Calculated properties

Within r²SCAN with half a core hole, an O atom (neighbours Ga at 1.92 Å (which has 4 O), Ga at 1.93 Å (6 O), In at 2.23 Å (4 O), In at 2.62 Å (7 O); 2.34 Å from the defect) at an O vacancy (charge 0; the missing O was bonded to 2 In and 1 Ga; nearest metals In at 1.5 Å, In at 1.8 Å, Ga at 1.9 Å, Ga at 3.5 Å and In at 3.6 Å) in amorphous indium-gallium oxide (2:1 In:Ga) (broadening = 1 eV, energy calibrated to expt. ZnO peak) (remark: not checked against measurements; a learned potential made the glass) is found to have a X-ray absorption cross-section σ at O K-edge peak 1 of 3 of 1.00 Mb, a maximum cross-section σ_max of O K-edge absorption peak 2 of 3 of 1.10 Mb and an O K-edge XANES peak cross-section (peak 3 of 3) of 0.58 Mb.